Simulation summary

We ran PBE0 on Zn2Cd3STe4 (P1) and found that its calculated band gap is 2.30 eV.
We ran vdW-DF3-opt2 on a (001)-cut slab of Mo (≈8-Å-thick layer) and found that its calculated band gap is 0.00 eV.
We ran HSE12s on the scheelite-type LuVO4 (101) surface (thickness t = 13.5 Å) and found that its calculated band gap is 4.82 eV. As measured, bulk LuVO4 (I41/amd) has a band gap of 3.8 eV (single crystal).
We ran HSEsol on a (110)-cut slab of PdCuZnAl (≈11-Å-thick layer) and found that its calculated band gap is 0.00 eV.
When YGaSe2 (#166) is calculated with HSE06, the calculated band gap is 1.13 eV.
We ran LDA on the CaSn2Te3 (100) surface (#71) (thickness t = 11.2 Å) and found that its calculated band gap is 0.34 eV.
When the MgMnF4 (110) surface (#15) (thickness t = 9.2 Å) is calculated with HSE06, the calculated band gap is 5.20 eV.
When the TaRh3 (0001) surface (#194) (thickness t = 19.9 Å) is calculated with HSE06, the calculated band gap is 0.00 eV.
We ran r²SCAN on the SrOsO3 (001) surface (#12) (thickness t = 8.2 Å) and found that its calculated band gap is 0.15 eV.
We ran HSE06 on a (100)-cut slab of BaRhPdSb2 (about 9 Å thick, orientation given in the ordered crystal's axes, with nickel in place of the outermost rhodium) and found that its calculated band gap is 0.00 eV.
When BaScAgS2Se (#63) is calculated with HSE06, the calculated band gap is 1.96 eV.
We ran MS1 on GeGa2Te4 (#82) and found that its calculated band gap is 0.39 eV.